DFT results

According to HISS, one N atom replacing one O atom in a-InGaZnO4 cooled at a rate of 3 K ps⁻¹ (nearest neighbors of the original O atom: Ga (1.85 Å), Zn (1.97 Å), Zn (2.14 Å), In (2.21 Å)) (remark: a learned potential made the glass; not checked against measurements, and a related check on crystals missed; a single hole may be bound too weakly; one site in one model; includes a lasting rearrangement of the glass) has an effective electron correlation energy (U) of 0.41 eV.
At the HSE level, a vacant Si site near the SiO2/4H-SiC interface, SiO2 on both polar faces (0.7 Å into the 4H-SiC from interface 1, the Si face, (0001), of 4H-SiC against SiO2, at a site bonded to 3 C + 1 O) (remark: one site in one model; the defect moves or rebonds away from this site; includes a wider rearrangement of the stack; its rebonding leaves an atom further out short of a bond; a broken-symmetry spin state; this method missed its lab check) shows a defect effective U parameter centered on charge state 0 of 0.29 eV.